Crystal, Space group, Method, Result
IrTa(PO4)3, "P1, No. 1", r2SCAN and HSE06, largest shear thickness coupling k2 3.2 %; largest clamped film e31f 0.51 C/m²
γ-aluminum oxide hydroxide, "Cmc21, No. 36", r2SCAN+rVV10 and r2SCAN, largest shear thickness coupling k2 13.4 %; largest clamped film e31f 0.82 C/m²; largest harvesting figure 9.7 GPa
MgCdSn2As4, "I-4, No. 82", r2SCAN+rVV10 and r2SCAN, largest shear thickness coupling k2 0.1 %; largest clamped film e31f 0.08 C/m²; largest harvesting figure 0 GPa
Ba2MgAs2, Cmc21, r2SCAN+rVV10 and r2SCAN, largest shear thickness coupling k2 5.7 %; largest clamped film e31f 0.54 C/m²; largest harvesting figure 2.1 GPa